First-principles data

| compound | symmetry | system | method | result |
|---|---|---|---|---|
| ScPt2Si2 | I4/mmm | - | DFT (PBEsol) | average DOS within approximately ±0.2 eV of the Fermi level 0.547 states/eV per atom |
| MnFe5Tl4 | P4/mmm | - | WC | average DOS within approximately ±0.2 eV of the Fermi level 1.025 states/eV per atom; spin polarization near EF -43.64 %; largest single-site spin moment (m_max) 2.351 μB |
| RuIr4Si5 | Cmmm | in the RuCo4Si5 lattice | vdW-DF2 | average DOS within approximately ±0.2 eV of the Fermi level 0.572 states/eV per atom |
| Ti4CoHg | P4/mmm | - | mBEEF | average DOS within approximately ±0.2 eV of the Fermi level 0.620 states/eV per atom; spin polarization near EF 2.74 %; largest single-site spin moment (m_max) 1.235 μB |